{"formula": "trigonal KAg3S2", "sg": "P-3m1, No. 164", "xc": "r2SCAN", "density [g/cm^3]": 4.30, "cohesive energy [eV per atom]": 3.04}
{"formula": "monoclinic ordered K0.5Na0.5AsH2", "sg": "C2, No. 5", "xc": "r²SCAN+rVV10", "density [g/cm^3]": 2.48, "formation energy ΔEcp relative to the most competing phases [meV per atom]": 31, "cohesive energy [eV per atom]": 2.44}
{"formula": "tetragonal YMgPb", "sg": "P4/nmm, No. 129", "xc": "r2SCAN", "density [g/cm^3]": 6.69, "formation energy ΔEcp relative to the most competing phases [meV per atom]": 84, "total density of states (TDOS) at EF [per eV per atom]": 0.49}
{"formula": "tetragonal BaAuTl3", "sg": "I4mm, No. 107", "xc": "r2SCAN", "density [g/cm^3]": 10.36, "formation energy ΔEcp relative to the most competing phases [meV per atom]": 4, "cohesive energy [eV per atom]": 2.75, "total density of states (TDOS) at EF [per eV per atom]": 0.52}
{"formula": "tetragonal zinc chloride", "sg": "I-42d, No. 122", "case": "non-spin-polarized", "xc": "r2SCAN", "density [g/cm^3]": 2.92, "cohesive energy [eV per atom]": 2.74, "measured": "ZnCl2 (phase not stated): cohesive energy = 789.14 kJ/mol (standard enthalpy of atomisation at 298 K); ZnCl2 (α, I-42d): density = 2.91 g/cm³"}
{"formula": "monoclinic tin dioxide", "sg": "P2/m, No. 10", "xc": "LDA", "density [g/cm^3]": 6.65, "measured": "SnO2 (cassiterite, P42/mnm): density = 6.95 g/cm³ (single crystal)"}
{"formula": "orthorhombic RbNbB2O6", "sg": "Pmn21, No. 31", "xc": "r2SCAN", "density [g/cm^3]": 3.49, "formation energy ΔEcp relative to the most competing phases [meV per atom]": -8, "cohesive energy [eV per atom]": 6.36}
{"formula": "orthorhombic antimony trifluoride", "sg": "Ama2, No. 40", "xc": "r²SCAN+rVV10", "density [g/cm^3]": 4.78, "formation energy ΔEcp relative to the most competing phases [meV per atom]": -79, "cohesive energy [eV per atom]": 3.87, "measured": "density = 4.38 g/cm³ (288 to 298 K), cohesive energy = 3.66 eV per atom (heats of formation)"}